{"formula": "Mg2RhSn", "sg": "P63/mmc", "xc": "BEEF-vdW", "remark": "doubtful", "D(E) averaged from about 0.4 eV below to about 0.4 eV above EF [states/eV per atom]": 0.375}